Simulation summary

Q: What does optB88-vdW give for a sheet of InSe in R3m (1 layer)?
A: The cleavage energy E$_{cl}$ is 0.32 J/m2.

Task: estimate the PBEsol result for a copper atom occupying a cobalt lattice site (6-fold site) in Zr$_{4}$Co$_{7}$Si$_{6}$ in No. 229 (1/14 substitution) (remark: doubtful).
Answer: density of states within about 0.4 eV of the Fermi energy 0.480 states/eV per atom

Q: What does SevenNet-l3i5 (machine-learned potential) give for the (0001) surface of akimotoite (magnesium metasilicate) (13.7 Å slab)?
A: The γ$_{surf}$ is 0.98 J/m2.

Task: estimate the PET-OMAD-S (machine-learned potential) result for ZrPtGe$_{2}$ in No. 31.
Answer: K$_{0}$ 122 GPa